PBEsol on HSE06 geometries gives a substitutional N impurity at the O site neighboring a substitutional N impurity at the O site in monoclinic zirconia (#14) (charge +1, spin 1/2, on the O site with 3 Zr at a mean 2.09 Å and the O site with 3 Zr at a mean 2.09 Å, about C1 symmetry, nucleus: Zr with 6 O at 2.04 to 2.30 Å and 1 N at 2.22 Å, 3.07 Å from the atom with the most spin) (remark: the isotropic part is numerically unsure by about 3 MHz; the isotropic part lacks core polarization) a ⁹¹Zr isotropic hyperfine coupling constant of -53.5 MHz.